DFT results

Task: estimate the GW (G₀W₀@PBEsol) result for In2GaAlO6 (space group P-6m2).
Answer: calculated smallest valence-to-conduction band gap at the same k-point 4.105 eV

Q: What does MACE-MPA-0 (machine-learned potential) give for ordered Cd0.5Zn0.5O (space group P1, no. 1) (Cm configuration, 58% heteroatomic pairs)?
A: The average volume per atom is 14.5 Å^3/atom.